First-principles data

Formula; Symmetry; Case; Method; Remark; Result; measured
Ta2CN; P-6m2, hexagonal; ε_[0001] = +2.4%, uniaxial; DFT (PBE); -; mean transverse strain -0.365 %; -
Zn5HgS4Se2; Cm, monoclinic; (001)-plane biaxial strain: +1.5%, cell clamped out of plane; DFT (r2SCAN); -; mean electron mass 0.15 electron masses; -
Ba2HfMnO6; P4/mmm; -; DFT-LDA; not the ground state; largest spin moment on one atom 2.466 μB; -
niobium diselenide (NbSe2); -; 2D sheet, uniaxial strain of -1% parallel to the shortest primitive vector; WC; -; work function 5.62 eV; -
NiAuSe2; Amm2, orthorhombic; -; DFT (PBEsol); -; volume 20.7 Å³ per atom; -
NbPdGe; P4/nmm; -; DFT (PBEsol); -; calculated band gap 0.00 eV; -
CoTa2B2; P4/mbm, tetragonal; -; DFT (PBE); -; energy of formation -0.65 eV per atom; -
Cd5MgSe3Te3; P3m1, trigonal; ε_[0001] = +0.5%, uniaxial; HSE06@PBE; -; calculated band gap 1.02 eV; -
TaNbN2; P-6m2; +3% biaxial strain in the (0001) plane; LDA (VWN); -; calculated band gap 0.00 eV; -
As2Te2Se; R3m, rhombohedral; -; PBE+D4; -; calculated smallest direct gap 0.213 eV; -
Ga5P3As2; I-4m2; -; DFT (PBE); -; "lattice constant a 3.962 Å; lattice constant c 27.97 Å; density 4.473 g/cm³; mean distance to the nearest neighbour 2.413 Å"; -
Re2NbHf; C2/m, monoclinic; -; DFT (PBE); doubtful: it includes the strain energy of another functional's geometry; energy of formation -0.11 eV per atom; -
silicon carbide (SiC); P63/mmc, hexagonal; -; PBE+D3(BJ); -; hole mass (harmonic mean over directions) 0.657 m_e; SiC (alpha, wurtzite, P63mc): hole mass = 1 m_e (300 K)
AlCuLa2; P4/mmm, tetragonal; -; DFT (PBE); -; "lattice constant a 3.668 Å; lattice constant c 7.731 Å; density 5.881 g/cm³; mean distance to the nearest neighbour 3.215 Å"; -
TiHfSi2O8; Immm, orthorhombic; -; PBEsol+U; -; mean electron mass 0.76 electron masses; -
ordered PtSe1.5Te0.5; P3m1, trigonal; -; PBE+D3(BJ); -; density of states within about 0.2 eV of the Fermi level 0.523 states/eV per atom; -